{"compound": "AgCu7", "space_group": "Cmmm", "system": "Au substituting for Ag, 1 in 4", "method": "HSE06", "average DOS within approximately ±0.4 eV of the Fermi level [states/eV per atom]": 0.218}
{"compound": "InNiBi", "space_group": "F-43m", "system": "Pt incorporated on the Ni sublattice, 1 out of 8", "method": "TM", "average DOS within approximately ±0.4 eV of the Fermi level [states/eV per atom]": 0.463}
{"compound": "Ru5Co3Ge2Si6", "space_group": "P4mm", "system": "Ni substituting for Si (site 4 of 6), 16.7% Ni", "method": "AM05", "average DOS within approximately ±0.4 eV of the Fermi level [states/eV per atom]": 0.618, "DOS spin polarization near EF [%]": -12.63, "largest atomic spin magnetic moment [μB]": 0.663}
{"compound": "PdGeTe", "space_group": "P213", "method": "r²SCAN+SOC", "average DOS within approximately ±0.4 eV of the Fermi level [states/eV per atom]": 0.298}
{"compound": "fcc Ir", "method": "HSE03", "average DOS within approximately ±0.4 eV of the Fermi level [states/eV per atom]": 0.739}
{"compound": "RhBiS2", "space_group": "R-3m", "system": "Se incorporated on the S sublattice, 1 out of 14", "method": "r²SCAN", "average DOS within approximately ±0.4 eV of the Fermi level [states/eV per atom]": 0.201}
{"compound": "BaAgSi", "space_group": "Immm", "method": "TM", "average DOS within approximately ±0.4 eV of the Fermi level [states/eV per atom]": 0.621}
{"compound": "MgLa2Zn4Si3", "space_group": "P-4m2", "system": "Ni incorporated on the Zn sublattice (site 3 of 3), doped with 25% nickel", "method": "PBEsol", "average DOS within approximately ±0.4 eV of the Fermi level [states/eV per atom]": 0.371}
{"compound": "Ti2NbAl3", "space_group": "Cmmm", "system": "neutral Ti on the Nb site, 36-atom supercell", "method": "rev-vdW-DF2", "average DOS within approximately ±0.4 eV of the Fermi level [states/eV per atom]": 0.743}
{"compound": "Ta3Ti2Ru7", "space_group": "P-3m1", "method": "r²SCAN", "average DOS within approximately ±0.4 eV of the Fermi level [states/eV per atom]": 1.066}
{"compound": "Ta4GaP", "space_group": "P4/mcc", "method": "r²SCAN", "average DOS within approximately ±0.4 eV of the Fermi level [states/eV per atom]": 0.496}
{"compound": "Mo3VS6Se2", "space_group": "Cm", "system": "neutral vanadium self-interstitial, 24-atom supercell", "method": "r²SCAN+D3(BJ)", "remark": "doubtful: the cells may differ in a second way, such as a distortion that only some of them made, so their differences needn't come from the stated change", "average DOS within approximately ±0.4 eV of the Fermi level [states/eV per atom]": 0.258}
{"compound": "Ta6Nb2CN3", "space_group": "P2/m", "system": "neutral N vacancy (site 1 of 3), 24-atom supercell", "method": "r²SCAN", "average DOS within approximately ±0.4 eV of the Fermi level [states/eV per atom]": 0.489}
{"compound": "LiBa3Ta2O9", "space_group": "P-3m1", "system": "neutral B interstitial, 30-atom supercell", "method": "PBEsol", "average DOS within approximately ±0.4 eV of the Fermi level [states/eV per atom]": 0.140}
{"compound": "Ti3Ir2NiInAl2", "space_group": "Amm2", "method": "HISS", "average DOS within approximately ±0.4 eV of the Fermi level [states/eV per atom]": 0.117}
{"compound": "B2 CoAl", "system": "As incorporated on the Al sublattice, doped with 12.5% arsenic", "method": "TASK", "average DOS within approximately ±0.4 eV of the Fermi level [states/eV per atom]": 0.390, "DOS spin polarization near EF [%]": 50.27, "cell spin magnetic moment [μB]": 3.104, "largest atomic spin magnetic moment [μB]": 0.482}